## otherwise Cl-covered Si(001)-2×1, reaction GeH3CH3(g) → GeH2CH3* + H* (dissociative adsorption) at the two atoms of one dimer (bare Si and bare Si), 2.36 nm² cell
transition-state theory on rev-vdW-DF2//r²SCAN+rVV10 results
remark: r2SCAN+rVV10 missed its lab check on barriers
log10 of the rate constant of crossing the barrier in s⁻¹ (from the adsorbed state, 1000 °C): 11.7

## amorphous SiO2 surface with an OH density of 4.1 nm⁻², reaction O-H* + O-Hf(OMe)3* → (O)2Hf(OMe)2* + MeOH (later ligand exchange; following O-H* + Hf(OMe)4 → O-Hf(OMe)3* + MeOH; the grafted Hf is bonded to one O and two OH of the surface), 1.45 nm² surface cell
transition-state theory on r²SCAN+rVV10 results
remark: this method missed its lab check on barriers; one patch of a glass that a learned potential made; the products lie above the transition state
log10 of the rate constant of crossing the barrier in s⁻¹ (100 °C): 11.1
log10 of the rate constant of crossing the barrier in s⁻¹ (200 °C): 11.4
log10 of the rate constant of crossing the barrier in s⁻¹ (300 °C): 11.6
log10 of the rate constant of crossing the barrier in s⁻¹ (400 °C): 11.7

## clean Si(001)-2×1 capped by two atomic layers of Ge, reaction Si2H6(g) → Si2H5* + H* (dissociative adsorption) at the two atoms of one dimer (bare Ge and bare Ge), 2.36 nm² surface cell
transition-state theory on rev-vdW-DF2//r²SCAN+rVV10 results
remark: r2SCAN+rVV10 missed its lab check on barriers
log10 of the rate constant of crossing the barrier in s⁻¹ (from the adsorbed state, 800 °C): 9.2
log10 of the rate constant of crossing the barrier in s⁻¹ (from the adsorbed state, 1000 °C): 9.6

## bare Ge(100) surface with buckled (asymmetric) dimers ordered p(2×2), reaction HfCl4 → HfCl3* + Cl* (dissociative adsorption), 1.28 nm² surface cell
transition-state theory on HSE06-D3(BJ)//r²SCAN+rVV10 results
remark: r2SCAN+rVV10 missed its lab check on barriers
log10 of the rate constant of crossing the barrier in s⁻¹ (from the adsorbed state, 100 °C): 10.6
log10 of the rate constant of crossing the barrier in s⁻¹ (from the adsorbed state, 200 °C): 11.1
log10 of the rate constant of crossing the barrier in s⁻¹ (from the adsorbed state, 300 °C): 11.3
log10 of the rate constant of crossing the barrier in s⁻¹ (from the adsorbed state, 400 °C): 11.5